Simulation summary

Task: estimate the HSE06 result for tetragonal KZnAsO4 in I-4.
Answer: calculated band gap 5.26 eV

Task: estimate the r2SCAN result for tetragonal Fe2Co2Al in I4/mmm.
Answer: volume 11.5 Å³ per atom

Task: estimate the PBEsol result for a (211)-oriented antiperovskite La3AlN surface in Pm-3m.
Answer: surface energy 1.09 J/m²

Q: What does the study of adsorption in HSE06 (starting from r2SCAN's structures) give for the (111) surface of Zr4Rh2N in Fd-3m?
A: The adsorption energy of CO by HSE06 is -2.939 eV.

Q: What does PBEsol give for a (101)-oriented monoclinic Sc5S7 surface in C2/m?
A: The surface energy is 0.65 J/m².

Task: estimate the a search for surface states (r2SCAN) result for Zr3N4 in Pnma (remark: may differ on a face or cut of like energy).
Answer: calculated semilocal surface band gap 1.43 eV

Task: estimate the HSE06 result for monoclinic Rb2Bi4Se7 in P21/m.
Answer: calculated least direct gap 1.19 eV and calculated band gap with spin-orbit coupling 0.61 eV

Q: What does r2SCAN give for monoclinic Cu10Hg3Zn2Ge5S20 in C2?
A: The net moment is 0.00 μB per atom.